r2SCAN meta-GGA predicts that PdNiAs (space group Pnma) has a spectral reflectance R(λ) at 450 nm of 53 %, a spectral reflectance R(λ) at 550 nm of 60 %, a spectral reflectance R(λ) at 633 nm of 61 % and a spectral reflectance R(λ) at 650 nm of 61 %.
r2SCAN meta-GGA gives BaSrZn (space group I4mm) a spectral reflectance R(λ) at 450 nm of 47 %, a spectral reflectance R(λ) at 550 nm of 64 %, a spectral reflectance R(λ) at 633 nm of 64 % and a spectral reflectance R(λ) at 650 nm of 62 %.
r2SCAN meta-GGA gives TiCrRhAl (space group F-43m) a spectral reflectance R(λ) at 450 nm of 50 %, a spectral reflectance R(λ) at 550 nm of 54 %, a spectral reflectance R(λ) at 633 nm of 55 % and a spectral reflectance R(λ) at 650 nm of 55 %.
r2SCAN meta-GGA predicts that Ga3IrCa2 (space group R-3m) has a spectral reflectance R(λ) at 450 nm of 45 %, a spectral reflectance R(λ) at 550 nm of 58 %, a spectral reflectance R(λ) at 633 nm of 62 % and a spectral reflectance R(λ) at 650 nm of 63 %.
r2SCAN meta-GGA predicts that Ga4Pd2RhSr (space group R-3m) has a spectral reflectance R(λ) at 450 nm of 38 %, a spectral reflectance R(λ) at 550 nm of 55 %, a spectral reflectance R(λ) at 633 nm of 57 % and a spectral reflectance R(λ) at 650 nm of 57 %.
r2SCAN meta-GGA gives Ti4V2Si3C3 (space group C2/c) a spectral reflectance R(λ) at 450 nm of 46 %, a spectral reflectance R(λ) at 550 nm of 46 %, a spectral reflectance R(λ) at 633 nm of 46 % and a spectral reflectance R(λ) at 650 nm of 46 %.
r2SCAN meta-GGA predicts that PtPdTaTi (space group P4mm) has a spectral reflectance R(λ) at 450 nm of 51 %, a spectral reflectance R(λ) at 550 nm of 56 %, a spectral reflectance R(λ) at 633 nm of 56 % and a spectral reflectance R(λ) at 650 nm of 58 %.
r2SCAN meta-GGA gives AgZn2Ga8 (space group C2/m) a spectral reflectance R(λ) at 450 nm of 76 %, a spectral reflectance R(λ) at 550 nm of 75 %, a spectral reflectance R(λ) at 633 nm of 76 % and a spectral reflectance R(λ) at 650 nm of 76 %.
r2SCAN meta-GGA gives AlIrMnV (space group F-43m) a spectral reflectance R(λ) at 450 nm of 60 %, a spectral reflectance R(λ) at 550 nm of 65 %, a spectral reflectance R(λ) at 633 nm of 65 % and a spectral reflectance R(λ) at 650 nm of 64 %.
r2SCAN meta-GGA predicts that PtRhGe4 (space group C2/c) has a spectral reflectance R(λ) at 450 nm of 53 %, a spectral reflectance R(λ) at 550 nm of 54 %, a spectral reflectance R(λ) at 633 nm of 52 % and a spectral reflectance R(λ) at 650 nm of 52 %.
r2SCAN meta-GGA predicts that GaCa2Si (space group Amm2) has a spectral reflectance R(λ) at 450 nm of 41 %, a spectral reflectance R(λ) at 550 nm of 47 %, a spectral reflectance R(λ) at 633 nm of 50 % and a spectral reflectance R(λ) at 650 nm of 49 %.
r2SCAN meta-GGA gives Au3CuSc2 (space group P4mm) a spectral reflectance R(λ) at 450 nm of 48 %, a spectral reflectance R(λ) at 550 nm of 51 %, a spectral reflectance R(λ) at 633 nm of 46 % and a spectral reflectance R(λ) at 650 nm of 45 %.
r2SCAN meta-GGA predicts that Zn4Ag2Ca (space group I4/mmm) has a spectral reflectance R(λ) at 450 nm of 57 %, a spectral reflectance R(λ) at 550 nm of 50 %, a spectral reflectance R(λ) at 633 nm of 57 % and a spectral reflectance R(λ) at 650 nm of 59 %.
r2SCAN+rVV10 gives InCu3Te4 (space group P-4m2) a spectral reflectance R(λ) at 450 nm of 20 %, a spectral reflectance R(λ) at 550 nm of 23 %, a spectral reflectance R(λ) at 633 nm of 20 % and a spectral reflectance R(λ) at 650 nm of 20 %.
r2SCAN meta-GGA gives SnZnAu4 (space group P2/m) a spectral reflectance R(λ) at 450 nm of 68 %, a spectral reflectance R(λ) at 550 nm of 72 %, a spectral reflectance R(λ) at 633 nm of 76 % and a spectral reflectance R(λ) at 650 nm of 77 %.
r2SCAN meta-GGA gives Fe3Mn (space group I4/mmm) a spectral reflectance R(λ) at 450 nm of 59 %, a spectral reflectance R(λ) at 550 nm of 64 %, a spectral reflectance R(λ) at 633 nm of 66 % and a spectral reflectance R(λ) at 650 nm of 67 %.
r2SCAN+rVV10 gives C8H7Cl4N2O2 (space group P21/m) a spectral reflectance R(λ) at 450 nm of 15 %, a spectral reflectance R(λ) at 550 nm of 13 %, a spectral reflectance R(λ) at 633 nm of 11 % and a spectral reflectance R(λ) at 650 nm of 10 %.
r2SCAN+rVV10 gives Bi6PtPd2 (space group P-31m) a spectral reflectance R(λ) at 450 nm of 70 %, a spectral reflectance R(λ) at 550 nm of 69 %, a spectral reflectance R(λ) at 633 nm of 70 % and a spectral reflectance R(λ) at 650 nm of 71 %.
r2SCAN meta-GGA gives TiNiRh4Zn2 (space group P4/mmm) a spectral reflectance R(λ) at 450 nm of 59 %, a spectral reflectance R(λ) at 550 nm of 60 %, a spectral reflectance R(λ) at 633 nm of 58 % and a spectral reflectance R(λ) at 650 nm of 58 %.
r2SCAN meta-GGA predicts that Sc4NiB14 (space group P4/mnc) has a spectral reflectance R(λ) at 450 nm of 39 %, a spectral reflectance R(λ) at 550 nm of 45 %, a spectral reflectance R(λ) at 633 nm of 48 % and a spectral reflectance R(λ) at 650 nm of 48 %.
r2SCAN meta-GGA gives Al6Pd4La (space group P-6m2) a spectral reflectance R(λ) at 450 nm of 49 %, a spectral reflectance R(λ) at 550 nm of 59 %, a spectral reflectance R(λ) at 633 nm of 63 % and a spectral reflectance R(λ) at 650 nm of 64 %.
r2SCAN meta-GGA gives Sn3Pd4Sr2Sb (space group P-4m2) a spectral reflectance R(λ) at 450 nm of 40 %, a spectral reflectance R(λ) at 550 nm of 61 %, a spectral reflectance R(λ) at 633 nm of 68 % and a spectral reflectance R(λ) at 650 nm of 69 %.
r2SCAN meta-GGA predicts that Pt4MgCa (space group F-43m) has a spectral reflectance R(λ) at 450 nm of 57 %, a spectral reflectance R(λ) at 550 nm of 57 %, a spectral reflectance R(λ) at 633 nm of 60 % and a spectral reflectance R(λ) at 650 nm of 60 %.
r2SCAN meta-GGA predicts that Ba2PtSn3 (space group Pmm2) has a spectral reflectance R(λ) at 450 nm of 45 %, a spectral reflectance R(λ) at 550 nm of 47 %, a spectral reflectance R(λ) at 633 nm of 44 % and a spectral reflectance R(λ) at 650 nm of 44 %.
r2SCAN meta-GGA gives Ga4InNi (space group P21/m) a spectral reflectance R(λ) at 450 nm of 71 %, a spectral reflectance R(λ) at 550 nm of 73 %, a spectral reflectance R(λ) at 633 nm of 75 % and a spectral reflectance R(λ) at 650 nm of 76 %.
r2SCAN meta-GGA gives Al3PdNi2 (space group P4/mmm) a spectral reflectance R(λ) at 450 nm of 41 %, a spectral reflectance R(λ) at 550 nm of 30 %, a spectral reflectance R(λ) at 633 nm of 38 % and a spectral reflectance R(λ) at 650 nm of 45 %.
r2SCAN meta-GGA gives ZnMg14Sc (space group P4/mmm) a spectral reflectance R(λ) at 450 nm of 83 %, a spectral reflectance R(λ) at 550 nm of 85 %, a spectral reflectance R(λ) at 633 nm of 85 % and a spectral reflectance R(λ) at 650 nm of 85 %.
r2SCAN meta-GGA gives Zr2Hf3Ge3 (space group P63/mcm) a spectral reflectance R(λ) at 450 nm of 50 %, a spectral reflectance R(λ) at 550 nm of 53 %, a spectral reflectance R(λ) at 633 nm of 52 % and a spectral reflectance R(λ) at 650 nm of 51 %.
r2SCAN meta-GGA gives MgRh2PdB (space group P4/mmm) a spectral reflectance R(λ) at 450 nm of 61 %, a spectral reflectance R(λ) at 550 nm of 59 %, a spectral reflectance R(λ) at 633 nm of 59 % and a spectral reflectance R(λ) at 650 nm of 59 %.
r2SCAN meta-GGA predicts that Hf5Si3 (space group I4/mcm) has a spectral reflectance R(λ) at 450 nm of 45 %, a spectral reflectance R(λ) at 550 nm of 48 %, a spectral reflectance R(λ) at 633 nm of 47 % and a spectral reflectance R(λ) at 650 nm of 47 %.
r2SCAN+rVV10 gives In3Se (space group Imma) a spectral reflectance R(λ) at 450 nm of 57 %, a spectral reflectance R(λ) at 550 nm of 58 %, a spectral reflectance R(λ) at 633 nm of 57 % and a spectral reflectance R(λ) at 650 nm of 57 %.
r2SCAN meta-GGA predicts that Rh4Ge3Sb (space group Pm) has a spectral reflectance R(λ) at 450 nm of 48 %, a spectral reflectance R(λ) at 550 nm of 52 %, a spectral reflectance R(λ) at 633 nm of 51 % and a spectral reflectance R(λ) at 650 nm of 51 %.